Simulation summary

* Cd2SPo (I-42d): PBEsol formation energy per atom -0.4 eV/atom
* CoIrGe2 (#225), (110) face, 6.3-Å-thick slab: HSE06 (remark: doubtful: it includes the strain energy of another functional's geometry) γ_surf 0.9 J/m2
* AlNb14Ti (#123): PBEsol average DOS within approximately ±0.4 eV of the Fermi level 1.200 states/eV per atom
* AlCuPdY3Mg3 (#143), neutral O in an interstitial position (O_i), 27-site supercell, all Δμ = 0 relative to the elemental phases: PBEsol E_form -4.6 eV
* NaSO4 (#2), (001) face, 5.8-Å-thick slab: r2SCAN conduction band minimum below the vacuum level 3.0 eV
* SnGaBa2As (#11), (010) face, 9.2-Å-thick slab: MS0 conduction band minimum below the vacuum level 3.0 eV
* FeCaC (#129), (100) face, 12.0-Å-thick slab: mBEEF (remark: doubtful: it includes the strain energy of another functional's geometry) γ_surf 1.4 J/m2
* TlYSeTe (#187), neutral Se vacancy (V_Se), simulation box of 32 atoms: HSE06 mean outward relaxation of the nearest neighbours around the defect 0.050 Å, largest host-atom relaxation distance 0.240 Å
* Ba2Pb2TaNb3O12 (I4mm): MACE-MPA-0 (machine-learned potential) polycrystalline shear modulus in the Voigt-Reuss-Hill approximation 58.20 GPa, Young's modulus E in the Hill approximation 156.4 GPa, maximum zone-centre vibrational frequency of the computational cell 608.5 cm⁻¹, excess enthalpy over a mechanical mixture of P4/mmm BaPbTa2O6 and P4/mmm BaPbNb2O6 -4.715 meV atom⁻¹, Poisson's ratio (Voigt–Reuss–Hill average) 0.344, polycrystalline longitudinal sound velocity 5.568 km/s
* LaRu2GeSi (I4mm), neutral Ge-on-Si antisite, 25-atom cell, from the pure elements: PBEsol E_form 0.5 eV
* Si2CGe (Cm), Ga substituting for Si (site 4 of 6), 16.7% Ga: LAK average DOS within approximately ±0.4 eV of the Fermi level 0.121 states/eV per atom
* Cu3Ca3AsPSb (#190): N12 (remark: doubtful: it includes the strain energy of another functional's geometry) formation energy per atom -0.7 eV/atom
* Pt3CuAl8 (C2/m), Au substituting for Pt (site 2 of 2), 1 in 9: r2SCAN (remark: doubtful: it includes the strain energy of another functional's geometry) substitution energy E_sub 1.4 eV
* BiInAu2 (#187): optB88-vdW average DOS within approximately ±0.4 eV of the Fermi level 0.383 states/eV per atom
* Cu4PtTi (#216): r2SCAN+SOC formation energy per atom -0.3 eV/atom
* Mg2Cd2ZnS5 (Cm): PBEsol+D3 (remark: doubtful) harmonic mean of the directional hole effective masses 0.496 m_0